| Formula | Space group | System | Functional | Remark | Result |
|---|---|---|---|---|---|
| MgWRh2 | P4/mmm | - | PBEsol+DMFT | - | calculated bandgap energy 0.00 eV |
| L12 PdCu3 | - | substitutional Bi impurity at the Cu site (Bi_Cu), 1 out of 24 | HSE | doubtful: it includes the strain energy of another functional's geometry | energy of substitution -0.12 eV |
| AgAlSTe | Cc | - | GGA-PBEsol | doubtful | ε∞ (isotropic average) 7.763; long-wavelength index of refraction (isotropic average) 2.786 |
| TaS2H | R3m | - | SCAN | doubtful | conduction-band effective mass 0.65 mₑ |
| Ag2GaS3 | Cc | - | r2SCAN+D4 | - | formation enthalpy -0.43 eV atom⁻¹ |
| Sr3Mg2Al4(010) surface | C2/m | slab thickness = 9.6 Å | GGA-PBEsol | - | electron work function 3.27 eV |
| HfNb2WSi2 | Fmm2 | - | SCAN+rVV10 | - | electronic density of states near the Fermi level (within about 0.4 eV) 0.606 states/eV per atom |
| TiNiAl2(11-20) surface | P3m1 | slab thickness = 9.8 Å | GGA-PBEsol | - | E_surf 1.52 J m-2 |